Hg2Mg2Zn2SSe5 (Cm)
functional: HSE06
ΔH_mix relative to Hg2Zn4SSe5 (Cm) and Hg2Mg4SSe5 (Cm): 4.122 meV per atom